First-principles data

Formula; Space group; System; Functional; Remark; Reduction of the lattice thermal conductivity at 300 K [%]; Added thermal resistivity at 300 K [m K/kW]
zinc-blende gallium monoarsenide; -; C substitutional on Ga (CGa), N_defect = 1e20 cm^-3, charge state -1, free-carrier scattering omitted; HSE06 (partly with r2SCAN force constants) + T-matrix and Boltzmann transport; "the same calculation in r2SCAN missed its lab check on dopants that give free carriers; the defect's scattering is probably a little low; from a small supercell, whose images affect the defect strongly; the force constants are rough"; 51; 22
bixbyite In2O3; Ia-3; Sb on In's site, S6-symmetric In site, charge +2, no free-carrier scattering, 1e20 defects/cm³; r2SCAN + T-matrix and Boltzmann transport; "this method missed its lab check on dopants that give free carriers; the defect's scattering is probably a little low"; 4.5; 3.5